DFT results

When CsPrCdTe3 (Cmcm) is calculated with r2SCAN+rVV10 and r2SCAN, the strongest infrared line is 99 cm-1, the strongest infrared line's intensity is 311 km/mol, the total infrared intensity is 840 km/mol and the highest polar longitudinal frequency is 168 cm-1.
We ran r2SCAN+rVV10 and r2SCAN on Bi3O2Se3 (I4/mmm) and found that its strongest infrared line is 219 cm-1, its strongest infrared line's intensity is 3560 km/mol, its total infrared intensity is 8846 km/mol and its highest polar longitudinal frequency is 480 cm-1.
When K2SiAs2 (Ibam) is calculated with r2SCAN+rVV10 and r2SCAN, the strongest infrared line is 344 cm-1, the strongest infrared line's intensity is 815 km/mol, the total infrared intensity is 1200 km/mol and the highest polar longitudinal frequency is 407 cm-1.
When Pr2O2Te (I4/mmm) is calculated with r2SCAN, the strongest infrared line is 344 cm-1, the strongest infrared line's intensity is 2749 km/mol, the total infrared intensity is 4249 km/mol and the highest polar longitudinal frequency is 532 cm-1.
We ran PBEsol+U on CrWO4 (Cmmm) and found that its strongest infrared line is 549 cm-1, its strongest infrared line's intensity is 2330 km/mol, its total infrared intensity is 7515 km/mol and its highest polar longitudinal frequency is 790 cm-1.
We ran r2SCAN and HSE06 on Gd2ReO5 (P4/n) and found that its strongest infrared line is 583 cm-1, its strongest infrared line's intensity is 1520 km/mol, its total infrared intensity is 7287 km/mol and its highest polar longitudinal frequency is 777 cm-1.
We ran r2SCAN on NaUO2(BO3) (Pbcm) and found that its strongest infrared line is 1158 cm-1, its strongest infrared line's intensity is 2082 km/mol, its total infrared intensity is 7327 km/mol and its highest polar longitudinal frequency is 1408 cm-1.
We ran r2SCAN on moganite-type AlPO4 and found that its strongest infrared line is 1109 cm-1, its strongest infrared line's intensity is 583 km/mol, its total infrared intensity is 4416 km/mol and its highest polar longitudinal frequency is 1261 cm-1.
We ran r2SCAN+U and HSE06 on Y2MnSnO6 (R3) and found that its strongest infrared line is 417 cm-1, its strongest infrared line's intensity is 1725 km/mol, its total infrared intensity is 7829 km/mol and its highest polar longitudinal frequency is 649 cm-1.
We ran r2SCAN+rVV10 and r2SCAN on orthorhombic CsPbBr3 (Pnma) and found that its strongest infrared line is 61 cm-1, its strongest infrared line's intensity is 173 km/mol, its total infrared intensity is 467 km/mol and its highest polar longitudinal frequency is 155 cm-1.
When AgBiMo2O8 (I-4m2) is calculated with r2SCAN, the strongest infrared line is 776 cm-1, the strongest infrared line's intensity is 5432 km/mol, the total infrared intensity is 11458 km/mol and the highest polar longitudinal frequency is 911 cm-1.
We ran r2SCAN on MgBeSe2 (Cm) and found that its strongest infrared line is 382 cm-1, its strongest infrared line's intensity is 432 km/mol, its total infrared intensity is 1725 km/mol and its highest polar longitudinal frequency is 521 cm-1.
We ran r2SCAN+rVV10 and r2SCAN on Sr3CaS4 (Cmmm) and found that its strongest infrared line is 191 cm-1, its strongest infrared line's intensity is 697 km/mol, its total infrared intensity is 2975 km/mol and its highest polar longitudinal frequency is 310 cm-1.
We ran r2SCAN on Sr2CaO3 (Fddd) and found that its strongest infrared line is 217 cm-1, its strongest infrared line's intensity is 1067 km/mol, its total infrared intensity is 3920 km/mol and its highest polar longitudinal frequency is 507 cm-1.
We ran r2SCAN+rVV10 and r2SCAN on HfTiS4 (P2/m) and found that its strongest infrared line is 131 cm-1, its strongest infrared line's intensity is 1947 km/mol, its total infrared intensity is 6337 km/mol and its highest polar longitudinal frequency is 364 cm-1.
When CaLaAl3O7 (P21) is calculated with r2SCAN, the strongest infrared line is 772 cm-1, the strongest infrared line's intensity is 1592 km/mol, the total infrared intensity is 8069 km/mol and the highest polar longitudinal frequency is 922 cm-1.